First-principles data

Compound	Symmetry	Functional	Result
Li2AuNpO6	C2/m	r²SCAN	mean Bader basin volume (Li) 3.1 Å³; mean Bader basin volume (Au) 19.3 Å³; mean Bader basin volume (Np) 13.5 Å³; mean Bader basin volume (O) 14.5 Å³
thenardite (Na2SO4)	Fddd	r²SCAN	quadrupole coupling size (S) 0.577 MHz; highest NQR line (S) 0.295 MHz; field gradient Vzz (O) 13.5 ×10²¹ V/m²; field gradient's asymmetry (O) 0.10; quadrupole coupling size (O) 8.38 MHz; highest NQR line (O) 2.51 MHz
Ti4Y2Ba6O17	P63/mmc	r²SCAN	computed least direct gap 3.22 eV
Ga2CoSe4	I-4	r²SCAN	electron mass (in the ab plane) 2.6 m_e; electron mass (along c) 4.5 m_e